DFT results

bulk AlF3 crystal (space group R-3c), etch reaction AlF3(s) + 3 H2(g) → AlH3(g) + 3 HF(g) / HSE06-D3(BJ)//r2SCAN+rVV10 (remark: only r2SCAN+rVV10 has a lab check's verdict) / total reaction energy per atom removed: 7.95 eV
Si in place of one Mo atom 3.0 Å below the Mo(100) surface / RPBE on rescaled rev-vdW-DF2 geometries (remark: the same calculation in rev-vdW-DF2 missed its lab check on pure metals) / Si_Mo defect formation energy with chemical potentials from solid Si and solid Mo: -0.56 eV / segregation energy relative to the equivalent site 4.6 Å below the surface (negative if this site is favored): -0.50 eV